compound; functional; relative energy (starting structure = 0) [eV]
Si: silicon with 1 N and 2 O added, and 2 Si removed, in charge state −1, structure e6bea4; PBEsol; -0.40